First-principles data

formula  space group  functional  result
AlRuSc6  I4/mmm  r²SCAN  mean Bader charge (Sc) 0.75 e; mean Bader charge (Ru) -2.67 e; mean Bader charge (Al) -1.63 e
NbTiO4  C2/m  r²SCAN+U  mean Bader charge (Ti) 2.12 e; mean Bader charge (Nb) 2.83 e; mean Bader charge (O) -1.24 e
Rb3LiZn2F9  P-3m1  r²SCAN  mean Bader charge (Rb) 0.90 e; mean Bader charge (Li) 0.93 e; mean Bader charge (Zn) 1.61 e; mean Bader charge (F) -0.76 e
Rb3O2F2  Immm  r²SCAN  mean Bader charge (Rb) 0.88 e; mean Bader charge (O) -0.44 e; mean Bader charge (F) -0.88 e